Computed values

formula; symmetry; case; theory; remark; result
Ti₃GeO₈; No. 21; H interstitial (Hᵢ); DD-RSH-CAM; further charges may be stable; (+/0) donor level below the conduction band 0.90 eV
Y4RhBr5; C2/m; -; r2SCAN+rVV10; -; "ρλ along the worst axis 895 ×10⁻¹⁶ Ω m²; current spin polarisation P 32 %"
MnSe; P63mc; -; DFT-r2SCAN; -; "u_rms of Mn along c at 298 K 0.139 angstrom; square root of the mean-square displacement (MSD) of Mn along an axis normal to c at 298 K 0.133 angstrom; u_rms of Se along c at 298 K 0.128 angstrom; square root of the mean-square displacement (MSD) of Se along an axis normal to c at 298 K 0.125 angstrom"
Fe₉ZnGe₂; No. 139; -; r2SCAN+SOC; -; "magnetocrystalline anisotropy K 1.76 MJ/m³; magnetocrystalline anisotropy energy 0.18 meV per magnetic atom; magnetic anisotropy field H_K 2.4 T; magnetic hardness parameter κ 0.81; theoretical (BH)_max 675 kJ/m³"
Bi₂Te₂O₅(TeO₃)₂; No. 14; electron carriers; r2SCAN+SOC; The electrons are so heavy that they may hop rather than move in bands, which the calculation assumes; "Seebeck coefficient at 300 K and a carrier concentration of 1e+18 cm⁻³ -686 μV/K; Seebeck coefficient at 300 K and a carrier concentration of 1e+19 cm⁻³ -488 μV/K; Seebeck coefficient at 300 K and a carrier concentration of 1e+20 cm⁻³ -290 μV/K; Seebeck coefficient at 300 K and a carrier concentration of 1e+21 cm⁻³ -104 μV/K"
Ti(SO3)2; P21/c; at 300 K; r2SCAN+U; -; "median mean free path Λ of thermal energy carriers 2.9 nm; κ-weighted median phonon relaxation time 1.4 ps"
Y₃Mg₃IrPt₂; No. 189; -; DFT-r2SCAN; -; "principal EFG component V_zz at the Ir site 5.77 ×10²¹ V/m²; (V_xx − V_yy)/V_zz at the Ir site 0.00; Ir quadrupolar coupling constant C_Q (absolute value) 114 MHz; highest pure quadrupole resonance frequency of iridium 56.9 MHz; principal EFG component V_zz at the Pt site 13.7 ×10²¹ V/m²; (V_xx − V_yy)/V_zz at the Pt site 0.00"
Rh₂Pt₈Zn; No. 12; -; r2SCAN+SOC; -; "magnetocrystalline anisotropy K 0.35 MJ/m³; magnetocrystalline anisotropy energy 0.18 meV per magnetic atom"
Hf₁₆.₆₇Si₁₆.₆₇O₆₆.₆₇ glass; -; Au interstitial (Auᵢ), averaged over sites; DFT-HSE06; "this method failed its lab check; a learned potential made the glass"; "(2+/+) double donor level above the valence band 0.90 eV; (2+/+) double donor level below the conduction band 5.04 eV; (+/0) donor level above the valence band 3.66 eV; (+/0) donor level below the conduction band 2.28 eV; (0/-) acceptor level above the valence band 3.00 eV; (0/-) acceptor level below the conduction band 2.94 eV"
Co₂Rh₂Pt; No. 12; -; DFT-r2SCAN; -; "principal EFG component V_zz at the Pt site 5.02 ×10²¹ V/m²; (V_xx − V_yy)/V_zz at the Pt site 0.40"
Rb6AuI3Cl2; C2/m; -; r2SCAN+rVV10; -; "principal EFG component V_zz at the Au site -2.90 ×10²¹ V/m²; (V_xx − V_yy)/V_zz at the Au site 0.55; Au quadrupolar coupling constant C_Q (absolute value) 38.4 MHz; highest pure quadrupole resonance frequency of gold 20.1 MHz"
type-II clathrate Ge; -; substitutional Sb (SbGe), lattice site 32e (0.22, 0.22, 0.22), growth environment where the defect forms most readily; r2SCAN with HSE06 band edges; further charges may be stable; E_f(q = -1, E_F = E_VBM) 2.92 eV
Ni2Pt3Zn; P4/mmm; -; r2SCAN+SOC; -; "orbital contribution to the Ni magnetic moment with spins oriented along the c axis 0.057 μ_B; m_orb(Ni) for M ∥ a 0.024 μ_B"
rhombohedral LaAlO3; R-3c; Ca on La's site next to F on O's site; PBE0; -; "binding energy of the complex for Ca_La⁰ + F_O⁺ ⇌ (Ca_La-F_O)⁺ (positive if bound) 0.16 eV; binding energy of the complex for Ca_La⁻ + F_O⁺ ⇌ (Ca_La-F_O)⁰ (positive if bound) 0.28 eV"
BaAu₂SnS₄; No. 20; -; r2SCAN+rVV10; -; "Au quadrupolar coupling constant C_Q (absolute value) 620 MHz; highest pure quadrupole resonance frequency of gold 311 MHz"
CrIr₂; No. 62; -; DFT-r2SCAN; The state that began with all its spins parallel has moments of quite other sizes, and lies 108 meV per spin above this order in r2SCAN, which is far less than in the model. So its spins don't follow the model, and none of these values can be relied on; "AFM–PM transition temperature T_N 413 K; maximum magnon velocity 150 km/s"
Cu₂MgSiS₄; No. 31; -; DFT-r2SCAN; signs depend on the cell's orientation; electronic term of the EO tensor element r33 0.03 pm/V
Zn₄B₆O₁₂S; No. 217; at T = 300 K; DFT-r2SCAN; -; median phonon group velocity (heat-carrying modes) 4.2 km/s
GaAsO₄; No. 20; at T = 600 K; DFT-r2SCAN; -; "percentage contribution of four-phonon processes to the scattering of heat-carrying phonons 12; percentage of κ_lat carried by phonon coherences 12"
Cu₂ZnSnSe₄; No. 121; antisite Sn on the Zn sublattice (SnZn); DFT-HSE06; further charges may be stable; "(2+/+) double donor level above the valence band 0.29 eV; (2+/+) double donor level below the conduction band 0.32 eV"
PbAs₂O₆; No. 162; W at the As position (WAs); r2SCAN with HSE06 band edges; -; "(+/0) donor level above the valence band 2.34 eV; (+/0) donor level below the conduction band 1.52 eV; (0/-) acceptor level above the valence band 3.38 eV; (0/-) acceptor level below the conduction band 0.48 eV"
Ag₂MgSiSe₃S; No. 8; -; DFT-r2SCAN; -; "√⟨u²⟩ per Cartesian component for Ag at 298 K 0.196 angstrom; √⟨u²⟩ per Cartesian component for Mg at 298 K 0.139 angstrom; √⟨u²⟩ per Cartesian component for Si at 298 K 0.106 angstrom; √⟨u²⟩ per Cartesian component for Se at 298 K 0.132 angstrom; √⟨u²⟩ per Cartesian component for S at 298 K 0.127 angstrom"
Ca₂NiIrSb₂; No. 72; -; DFT-r2SCAN; -; "principal EFG component V_zz at the Ir site -9.16 ×10²¹ V/m²; (V_xx − V_yy)/V_zz at the Ir site 0.23; Ir quadrupolar coupling constant C_Q (absolute value) 181 MHz; highest pure quadrupole resonance frequency of iridium 91.2 MHz"
KNb₃O₈; No. 63; Ni at the Nb position (NiNb), at (0, 0.37, 0.06), Wyckoff 8f; r2SCAN with HSE06 band edges; further charges may be stable; "classical nonradiative multiphonon (NMP) barrier for electron capture in charge state +1 0.19 eV; luminescence band maximum for radiative capture of an electron by the defect with charge +1 0.99 eV"